r2SCAN+rVV10//rev-vdW-DF2 gives adsorbed CH$_{3}$C(CH$_{3}$)NH on Mo(111) (remark: the same calculation in rev-vdW-DF2 missed its lab check on binding energies) a free energy of adsorption with harmonic vibrational contributions at 200 °C and 10 Pa of -1.00 eV, a free energy of adsorption with harmonic vibrational contributions at 300 °C and 10 Pa of -0.72 eV and a free energy of adsorption with harmonic vibrational contributions at 400 °C and 10 Pa of -0.44 eV.